{"compound": "monoclinic Fe5Co4Ge", "space_group": "C2/m, No. 12", "system": "(100) face, slab thickness = 5.7 Å", "method": "DFT (PBEsol)", "net spin moment [μB per atom]": 1.90}
{"compound": "tetragonal Hf2TiTaN", "space_group": "P4/mmm, No. 123", "system": "point defect Ti_Ta^0, 30-site supercell, all Δμ = 0 relative to the elemental phases", "method": "DFT (r2SCAN)", "formation enthalpy [eV]": -0.11}
{"compound": "hexagonal MoPt3Pd3", "space_group": "P63/m, No. 176", "system": "(0001) face, slab thickness = 6.7 Å", "method": "DFT (r2SCAN)", "γ_surf [J/m²]": 1.82}
{"compound": "YZn3", "space_group": "Pnma", "system": "(001) surface, 14.9 Å film", "method": "hybrid DFT (HSE06)", "work function [eV]": 3.20}